Computed values

Calculations on In2Ga3AlP6 (space group Cm, no. 8) with r2SCAN yield a shortest Al–X distance (X in the first shell) of 2.392 Å and a maximum distance from Al to its first-shell neighbors of 2.730 Å.

Calculations on SnSi2 (space group Cm) with PBE yield a unit-cell edge length a of 13.77 Å, a cell parameter along the b axis of 4.105 Å, a c lattice constant of 11.75 Å, a crystal density of 3.877 g/cm3, a nearest-neighbor distance averaged over all atoms of 2.449 Å and a lattice parameter β (conventional cell) of 115.6 °.

Calculations on hP6-WB2 with LDA yield a near-Fermi-level density of states (DOS, window half-width ≈ 0.2 eV) of 0.124 states/eV per atom.

Calculations on ordered Hf0.5Zr0.5SSe (space group P-3m1, no. 164) (biaxially strained by +1% in the (0001) plane) with PET-OMAD-S+D3(BJ) (machine-learned potential) yield a cell volume per atom of 21.7 A^3/atom.

Calculations on Zr6CN3 (space group R3, no. 146) (+2.25% uniaxial deformation along [0001]) with LDA yield a near-Fermi-level density of states (DOS, window half-width ≈ 0.2 eV) of 0.600 states/eV per atom, a ΔE vs. the undeformed cell of 6.767 meV per atom and a uniaxial tensile stress (negative in compression) of 6.840 GPa.

With r2SCAN, we obtain for half-Heusler TaFeSb (space group F-43m) a stiffness matrix element C44 of 82.64 GPa, a Poisson's ratio (Voigt–Reuss–Hill average) of 0.280, a longitudinal sound velocity v_l (polycrystalline) of 5.281 km/s, a S-wave velocity of the polycrystalline material of 2.921 km/s and a Debye temperature Θ_D from the average sound velocity of 374.9 K.

With PBE, we obtain for CuCoNi2 (space group P-6m2, no. 187) a near-Fermi-level density of states (DOS, window half-width ≈ 0.2 eV) of 1.143 states/eV per atom, a ⟨v_F⟩ of 2.908 10⁵ m/s, a near-E_F spin polarization of -69.67 % and a maximum local spin moment of 1.744 μB.

Calculations on Mg2LaNi9 (space group R-3m, no. 166) with PBEsol yield a unit-cell edge length a of 4.830 Å, a c lattice constant of 23.45 Å, a crystal density of 7.526 g/cm3 and a nearest-neighbor distance averaged over all atoms of 2.483 Å. Experimentally, it has a = 4.924 Å (LaMg2Ni9 type) and a density of 7.11 g/cm³.

Calculations on RuCo3N (space group C2) with PBE yield a crystal density of 8.763 g/cm3, a nearest-neighbor distance averaged over all atoms of 1.875 Å, a unit-cell edge length a of 6.905 Å, a cell parameter along the b axis of 7.265 Å, a c lattice constant of 4.417 Å and a lattice parameter β (conventional cell) of 93.32 °.

With PBE+D3(BJ), we obtain for GaBNSb (space group P-6m2, no. 187) a Voigt–Reuss–Hill shear modulus of 30.69 GPa, a VRH-averaged elastic modulus E of 79.29 GPa, a stiffness matrix element C11 of 289.4 GPa, a stiffness matrix element C12 of 114.3 GPa, a stiffness matrix element C13 of 6.75 GPa and a stiffness matrix element C33 of 33.72 GPa.

With SevenNet-0 (machine-learned potential), we obtain for Pt7PdGeSi7 (space group Pm, no. 6) (+0.75% uniaxial deformation along [001]) a ΔE vs. the undeformed cell of 0.205 meV per atom and a uniaxial tensile stress (negative in compression) of 0.615 GPa.

Calculations on LaYAl2O6 (space group I-42m, no. 121) (biaxially strained by +0.8% in the (001) plane) with PBEsol yield a ΔE vs. the undeformed cell of 1.283 meV per atom and an average in-plane stress (tensile positive) of 2.711 GPa.